First-principles data

At the r²SCAN, from the optical spectrum level, Li2ZnIn2 (space group I41/amd) shows a plasma energy of the free electrons of 6.47 eV.